First-principles data

gaseous Y(SH)2, name: bis(sulfanyl)yttrium / binary-encounter-Bethe (BEB) theory on Hartree-Fock orbitals with an ωB97M-V threshold (remark: not checked against measurements; Hartree-Fock's electronic state may differ from DFT's) / peak total electron-impact ionization cross section: 13.4 Å² / electron energy at the peak of the ionization cross section: 56 eV
gaseous HfCl4(AsH3), name: (arsine)tetrachlorohafnium / binary-encounter-Bethe (BEB) theory on Hartree-Fock orbitals with an ωB97M-V threshold (remark: not checked against measurements; Hartree-Fock's electronic state may differ from DFT's) / peak total electron-impact ionization cross section: 20.1 Å² / electron energy at the peak of the ionization cross section: 70 eV
gaseous TeH(NMe2), name: (dimethylamido)hydridotellurium / binary-encounter-Bethe (BEB) theory on Hartree-Fock orbitals with an ωB97M-V threshold (remark: not checked against measurements) / peak total electron-impact ionization cross section: 13.1 Å² / electron energy at the peak of the ionization cross section: 66 eV
gaseous SiHClI, name: chloroiodosilyl radical / binary-encounter-Bethe (BEB) theory on Hartree-Fock orbitals with an ωB97M-V threshold (remark: not checked against measurements) / peak total electron-impact ionization cross section: 11.7 Å² / electron energy at the peak of the ionization cross section: 59 eV
gaseous AsH2(CF3), name: (trifluoromethyl)arsine / binary-encounter-Bethe (BEB) theory on Hartree-Fock orbitals with an ωB97M-V threshold (remark: not checked against measurements) / peak total electron-impact ionization cross section: 8.07 Å² / electron energy at the peak of the ionization cross section: 93 eV
gaseous AgBr, name: silver monobromide / binary-encounter-Bethe (BEB) theory on Hartree-Fock orbitals with an ωB97M-V threshold (remark: not checked against measurements; its ionization threshold is unsure; Hartree-Fock's electronic state may differ from DFT's) / peak total electron-impact ionization cross section: 9.84 Å² / electron energy at the peak of the ionization cross section: 64 eV
gaseous InCl2(NMe3), name: dichloro(trimethylamine)indium / binary-encounter-Bethe (BEB) theory on Hartree-Fock orbitals with an ωB97M-V threshold (remark: not checked against measurements) / peak total electron-impact ionization cross section: 20.0 Å² / electron energy at the peak of the ionization cross section: 75 eV
gaseous HfCp(OH)2, name: (cyclopentadienyl)dihydroxohafnium / binary-encounter-Bethe (BEB) theory on Hartree-Fock orbitals with an ωB97M-V threshold (remark: not checked against measurements; Hartree-Fock's electronic state may differ from DFT's) / peak total electron-impact ionization cross section: 18.8 Å² / electron energy at the peak of the ionization cross section: 76 eV
gaseous CF3COF, name: trifluoroacetyl fluoride / binary-encounter-Bethe (BEB) theory on Hartree-Fock orbitals with an ωB97M-V threshold / peak total electron-impact ionization cross section: 7.41 Å²
gaseous SbMe2(NCO), name: (isocyanato)dimethylantimony / binary-encounter-Bethe (BEB) theory on Hartree-Fock orbitals with an ωB97M-V threshold (remark: not checked against measurements) / peak total electron-impact ionization cross section: 13.8 Å² / electron energy at the peak of the ionization cross section: 76 eV
gaseous GaH2(NEt2), name: (diethylamido)dihydridogallium / binary-encounter-Bethe (BEB) theory on Hartree-Fock orbitals with an ωB97M-V threshold (remark: not checked against measurements) / peak total electron-impact ionization cross section: 16.6 Å² / electron energy at the peak of the ionization cross section: 75 eV
gaseous Zn(SMe)2, name: bis(methanethiolato)zinc / binary-encounter-Bethe (BEB) theory on Hartree-Fock orbitals with an ωB97M-V threshold (remark: not checked against measurements) / peak total electron-impact ionization cross section: 16.1 Å² / electron energy at the peak of the ionization cross section: 67 eV
gaseous RhBr(CO)3, name: bromotricarbonylrhodium / binary-encounter-Bethe (BEB) theory on Hartree-Fock orbitals with an ωB97M-V threshold (remark: not checked against measurements; Hartree-Fock's electronic state may differ from DFT's) / peak total electron-impact ionization cross section: 16.1 Å² / electron energy at the peak of the ionization cross section: 84 eV
gaseous AsCl2(NEt2), name: dichloro(diethylamino)arsine / binary-encounter-Bethe (BEB) theory on Hartree-Fock orbitals with an ωB97M-V threshold (remark: not checked against measurements) / peak total electron-impact ionization cross section: 21.9 Å² / electron energy at the peak of the ionization cross section: 73 eV
gaseous OsF4, name: osmium tetrafluoride / binary-encounter-Bethe (BEB) theory on Hartree-Fock orbitals with an ωB97M-V threshold (remark: not checked against measurements; Hartree-Fock's electronic state may differ from DFT's; a ground state's spin is unsure) / peak total electron-impact ionization cross section: 7.54 Å² / electron energy at the peak of the ionization cross section: 121 eV
gaseous n-C4H10, name: butane / binary-encounter-Bethe (BEB) theory on Hartree-Fock orbitals with an ωB97M-V threshold / peak total electron-impact ionization cross section: 11.3 Å²
gaseous Ta(NtBu)(NEtMe)2, name: (tert-butylimido)bis(ethylmethylamido)tantalum / binary-encounter-Bethe (BEB) theory on Hartree-Fock orbitals with an ωB97M-V threshold (remark: not checked against measurements; Hartree-Fock's electronic state may differ from DFT's) / peak total electron-impact ionization cross section: 38.0 Å² / electron energy at the peak of the ionization cross section: 74 eV
gaseous SnMe4, name: tetramethyltin / binary-encounter-Bethe (BEB) theory on Hartree-Fock orbitals with an ωB97M-V threshold (remark: not checked against measurements) / peak total electron-impact ionization cross section: 16.5 Å² / electron energy at the peak of the ionization cross section: 67 eV
gaseous SiCl3(NHtBu), name: (tert-butylamino)trichlorosilane / binary-encounter-Bethe (BEB) theory on Hartree-Fock orbitals with an ωB97M-V threshold (remark: not checked against measurements) / peak total electron-impact ionization cross section: 23.5 Å² / electron energy at the peak of the ionization cross section: 75 eV
gaseous GaCl2(OPh), name: dichloro(phenoxo)gallium / binary-encounter-Bethe (BEB) theory on Hartree-Fock orbitals with an ωB97M-V threshold (remark: not checked against measurements) / peak total electron-impact ionization cross section: 21.5 Å² / electron energy at the peak of the ionization cross section: 78 eV
gaseous CH2BrI, name: bromoiodomethane / binary-encounter-Bethe (BEB) theory on Hartree-Fock orbitals with an ωB97M-V threshold (remark: not checked against measurements) / peak total electron-impact ionization cross section: 11.7 Å² / electron energy at the peak of the ionization cross section: 60 eV
gaseous TaCl4(NMe2), name: tetrachloro(dimethylamido)tantalum / binary-encounter-Bethe (BEB) theory on Hartree-Fock orbitals with an ωB97M-V threshold (remark: not checked against measurements; Hartree-Fock's electronic state may differ from DFT's) / peak total electron-impact ionization cross section: 22.8 Å² / electron energy at the peak of the ionization cross section: 74 eV
gaseous BH3(NMe3), name: trihydrido(trimethylamine)boron / binary-encounter-Bethe (BEB) theory on Hartree-Fock orbitals with an ωB97M-V threshold (remark: not checked against measurements) / peak total electron-impact ionization cross section: 13.5 Å² / electron energy at the peak of the ionization cross section: 74 eV
gaseous Mo(PhEt), name: (ethylbenzene)molybdenum / binary-encounter-Bethe (BEB) theory on Hartree-Fock orbitals with an ωB97M-V threshold (remark: not checked against measurements; Hartree-Fock's electronic state may differ from DFT's) / peak total electron-impact ionization cross section: 27.9 Å² / electron energy at the peak of the ionization cross section: 66 eV